With GGA-PBEsol, we obtain for ordered Cd₀.₅Zn₀.₅Te (R3̄m, No. 166) an electronic DOS in a window of about ±0.2 eV centered on the Fermi energy of 0.463 states/eV per atom and a mean Fermi speed of 5.783 10⁵ m/s.
With GGA-PBEsol, we obtain for AuCuCd₄Sn₄ (C2, No. 5) an electronic DOS in a window of about ±0.2 eV centered on the Fermi energy of 0.434 states/eV per atom.
Calculations on WHfS2Te2 (P3m1) with rev-vdW-DF2 yield an electronic DOS in a window of about ±0.2 eV centered on the Fermi energy of 0.425 states/eV per atom.
Calculations on TaReS₄ (P6̄m2, No. 187) (at 1 GPa) with r²SCAN+rVV10 yield an electronic DOS in a window of about ±0.2 eV centered on the Fermi energy of 0.651 states/eV per atom.
Calculations on ordered CoNiSi₀.₅Ge₀.₅ (P6̄m2, No. 187) with DFT-LDA yield an electronic DOS in a window of about ±0.2 eV centered on the Fermi energy of 0.737 states/eV per atom.
With GGA-PBE, we obtain for Pt₅HgP (P4/mmm, No. 123) (+2.4% biaxial strain in the (001) plane) an electronic DOS in a window of about ±0.2 eV centered on the Fermi energy of 0.599 states/eV per atom, a strain energy Es of 17.27 meV atom⁻¹ and a mean in-plane stress (negative in compression) of 6.382 GPa.
With r2SCAN meta-GGA, we obtain for AgBSi (P63/mmc) (at 10 GPa) an electronic DOS in a window of about ±0.2 eV centered on the Fermi energy of 0.137 states/eV per atom.
With GGA-PBEsol, we obtain for HfWNbC₃ (P3m1, No. 156) an electronic DOS in a window of about ±0.2 eV centered on the Fermi energy of 0.356 states/eV per atom.